formula & method & remark & result \\
\hline
NiBr₂ (0001) covered by WB (001) & r²SCAN+rVV10 with HSE06 band edges & this method failed a lab check: a barrier's change between two metals on one substrate & electron barrier height 1.07 eV; hole barrier height 2.22 eV \\
Pt₃Ge₂ (100) on top of Nb₄O₅ (100) & r²SCAN+rVV10 & - & work of separation 3.52 J m-2; d_min (film–substrate) 2.15 Å; Φ(film) − Φ(substrate) 0.993 eV \\
CaWO₄ (001) covered by Re (101̄1), lattice match 2 & r²SCAN+rVV10 with HSE06 band edges & this method failed a lab check: a barrier's change between two metals on one substrate & electron barrier height 1.05 eV; hole barrier height 4.53 eV \\
monolayer GaTe on In(001) & r²SCAN+rVV10 & - & work per unit area to rigidly separate the interface 0.308 J m-2; interfacial spacing 3.46 Å; contact work function 4.04 eV; E_vac(with sheet) − E_vac(without sheet) -0.0466 eV \\
junction between GaAs₁₋ₓSbₓ (x = 0.125) and Al₀.₂₅Ga₀.₇₅As₀.₈₇₅Sb₀.₁₂₅, coherently strained to (001)-oriented GaAs & HSE06 with spin–orbit coupling & - & Ec(second layer) - Ec(first layer) 0.241 eV; Ev(first layer) - Ev(second layer) 0.126 eV; theoretical bandgap of the first layer 1.06 eV; theoretical bandgap of the second layer 1.42 eV \\
PdHg (110) on top of BiTi₈O₇ (010) & r²SCAN+rVV10 & - & work of separation 1.69 J m-2; d_min (film–substrate) 2.72 Å; Φ(film) − Φ(substrate) 1.38 eV \\
GaGeTe (0001)/InP (111)B stack & r²SCAN+rVV10 with HSE06 band edges & - & Ev(film) - Ev(substrate) -0.268 eV; Ec(film) - Ec(substrate) -0.846 eV \\
RuP₂ (101)/ZnTe (100) stack & r²SCAN+rVV10 with HSE06 band edges & - & Ev(film) - Ev(substrate) -0.119 eV; Ec(film) - Ec(substrate) -1.11 eV \\
Ru (0001)/TiO₂ (110) (brookite structure) & r²SCAN+rVV10 & - & interfacial separation 1.90 Å \\
TiAl (101) on top of InGaO₃ (0001) & r²SCAN+rVV10 & - & d_min (film–substrate) 1.80 Å; interface dipole (ID) -0.140 eV \\
LaP (100) covered by TiN (100) & r²SCAN+rVV10 with HSE06 band edges & this method failed a lab check: a barrier's change between two metals on one substrate & electron barrier height -0.429 eV; hole barrier height 0.503 eV \\
Xe (110)/KCuO₂ (110) stack & r²SCAN+rVV10 with HSE06 band edges & - & Ev(film) - Ev(substrate) -2.63 eV; Ec(film) - Ec(substrate) 1.40 eV \\
TiN on SiGe(001) & r²SCAN & - & interface energy per unit area 1.70 J m-2 \\
P63/mmc InGaO3(10-12) on I4/mmm CaO2(001) & r²SCAN+rVV10 & - & work of separation 0.813 J m-2; d_min (film–substrate) 2.07 Å; interface dipole (ID) 1.51 eV \\
CoSi (110) on top of GaSb (110) & r²SCAN+rVV10 & - & d_min (film–substrate) 2.44 Å; interface dipole (ID) 0.716 eV \\
AgScO₂ (011̄2) covered by δ-NbN (100) & r²SCAN+rVV10 with HSE06 band edges & this method failed a lab check: a barrier's change between two metals on one substrate & electron barrier height 1.29 eV; hole barrier height 2.23 eV \\